Computed values

LDA predicts that AlCuSiSe4 in I-4 has an electron effective mass of 0.20 m_e.
PBE+D3(BJ) predicts that 1T-HfS2 in P-3m1 (+3.38% shear strain between [1-100] and [0001]) (remark: doubtful) has an electron effective mass of 0.54 m_e.